Calculated properties

Al(CH3)2 adsorbed on Al/Sc-terminated Al3Sc(111) precovered with 2.5 (MeCp) per nm², A = 2.03 nm²
functional: rev-vdW-DF2
remark: the surface itself rearranges; may include a further rebuilding of the surface
shortest adsorbate-surface Al-Al bond length: 2.65 angstrom
shortest adsorbate-to-substrate Al–Sc bond distance: 2.82 angstrom
shortest adsorbate-to-substrate C–Sc bond distance: 2.79 angstrom
longest aluminum-carbon bond length in the adsorbate: 2.01 angstrom
longest carbon-hydrogen bond length in the adsorbate: 1.11 angstrom

Al(acac)Cl2 adsorbed on Al-terminated Ni2Al3(10-11), acac: acetylacetonate
functional: rev-vdW-DF2
shortest adsorbate-surface Al-Al bond length: 2.84 angstrom
shortest adsorbate-to-substrate O–Al bond distance: 1.87 angstrom
shortest adsorbate-to-substrate C–Al bond distance: 2.16 angstrom
shortest adsorbate-to-substrate Cl–Al bond distance: 2.29 angstrom
longest C–C bond in the adsorbed species: 1.52 angstrom
longest aluminum-oxygen bond length in the adsorbate: 1.94 angstrom